Crystal, Space group, Case, experimental value, Theory, Remark, Result
CoNbTiSi2, I-4m2, -, -, DFT-r2SCAN, -, volume 15.3 Å³/atom
AuCa2, I4/mmm, cell parameters taken from Ca2Rh, -, TM, doubtful, density of states within about 0.2 eV of the Fermi level 0.731 states/eV per atom
SnZn2, Fm-3m, -, -, WC, without LO-TO splitting, highest zone-center phonon frequency 133 cm-1
Al4CuNbTi2, Pmmm, -, -, DFT-PBEsol, -, elastic Debye temperature 537.2 K
PbMnTi, P63/mmc, -, -, DFT-PBEsol, doubtful, density of states within about 0.2 eV of the Fermi level 0.892 states/eV per atom; spin polarisation near the Fermi level -23.57 %; elastic constant C11 134.3 GPa; elastic constant C12 156.4 GPa; elastic constant C13 37.44 GPa; elastic constant C33 184.0 GPa
AgTiZr, P4/nmm, -, -, EAM (force field), -, elastic constant C44 57.48 GPa; Poisson's ratio (Hill average) 0.377; longitudinal speed of sound in a polycrystal 4.447 km/s; transverse speed of sound in a polycrystal 1.975 km/s; elastic Debye temperature 245.7 K
Ti5NbC6, P-3m1, -, -, SG4, -, formation energy -0.87 eV/atom
ZrTaSi, I4/mmm, -, -, PET-MAD-S 1.6 (machine-learned potential), -, volume 18.2 Å³/atom
TiScP2, R-3m, -, -, DFT-HSE06, -, computed band gap 0.00 eV
L10 AuCu, P4/mmm, -1.6% uniaxial strain along [001], -, revTPSS, -, density of states within about 0.2 eV of the Fermi level 0.292 states/eV per atom
Hg6MgSe5Te2, R3m, (0001) in-plane biaxial strain of -2.4%, -, DFT-r2SCAN, -, strain normal to the (0001) plane 2.168 %
La4N2S3, C2/c, -, -, DFT-HSE06, -, formation energy -2.10 eV/atom
Ga4BAs5, R3m, -1% axial strain in the [11-20] direction, -, GFN1-xTB (tight binding), -, "energy relative to the unstrained cell 0.552 meV/atom; uniaxial stress, positive in tension -0.829 GPa"
cubic zinc sulfide, -, -, "band gap = 3.7 eV (zincblende, 300 K)", DFT-HSE06, -, computed smallest direct gap 3.233 eV
ZnCd3Te3S, Pmm2, +1% axial strain in the [001] direction, -, DFT-PBEsol, -, volume 29.9 Å³/atom
VSn3, I4/mmm, -, -, HISS, -, computed band gap 0.00 eV